Computed values

HISS run on Ba3Sr3S2Se4 (C2) finished: bulk elastic modulus = 45 GPa
MVS run on KAgSiF6 (P312), with the lattice vectors of RbAgSiF6 finished: calculated direct gap Eg,dir = 4.123 eV